Calculations on a lattice O atom given an initial recoil energy in magnesium monoxide (MgO) in Fm-3m (struck atom bonded to 6 Mg, 42.8 eV transferred, single event, 184 atoms per cell, 0 K, initial momentum along [0.2 -0.44 1], 26° off the direction to a bonded atom, Mg lying 4.6 Å downrange at a lateral offset of 0.8 Å) with HSE06 on r2SCAN geometries (remark: not checked against measurements) yield a stored energy of the relaxed damage of 9.68 eV.